Pb incorporated on the In sublattice (Pb_In) (10-fold site) in BaLa3In2 [Pmc2_1] (1 in 8) was studied in DFT-PBEsol, where its N(E) within ~0.4 eV of EF equals 1.097 states/eV per atom.